compound  symmetry  case  theory  remark  result
NbSiC2(11-20)  R3m  d_slab = 9.6 Å  DFT (PBE)  -  E_surf 1.66 J m⁻²
GaAlP2  R3m  neutral Ga interstitial, 28-atom cell, from the pure elements  DFT-LDA  doubtful: it includes the strain energy of another functional's geometry  E_form 3.24 eV
MoSTe  Cm  nanosheet, thickness of 2 layers  r2SCAN meta-GGA  -  calculated lowest direct band-gap energy E_dir 1.229 eV
ordered AgIn0.5Ga0.5Te2  I-4  Sn-for-Ga substitution (Sn_{Ga}), sublattice concentration 1/5  r2SCAN meta-GGA  doubtful: the moment doesn't fit the electron count, so bands are partly filled on this k-mesh  total spin magnetic moment of the cell 0.750 μB; largest atomic spin magnetic moment 0.093 μB